Calculated properties

[transition-state theory on r2SCAN+rVV10] a-SiO2 (4.1 OH/nm²), reaction OH* + benzotriazole → C6H4N3* + H2O, 1.45 nm² cell, gas at 10 Pa (remark: this method missed its lab check on sticking probabilities; one patch of a glass that a learned potential made; the slab has a lower form): Arrhenius activation energy at 250 °C, relative to the adsorbed state = 1.27 eV, log₁₀ of the Arrhenius prefactor for the surface reaction starting from the adsorbed state, in s⁻¹, at 250 °C = 12.7, base-10 logarithm of the unimolecular rate constant from the adsorbed state in s⁻¹ at 250 °C = 0.4, log10 of the rate constant of the reverse reaction in s⁻¹ at 250 °C = 9.1, log10 of the reaction probability per impingement at T = 250 °C = -5.4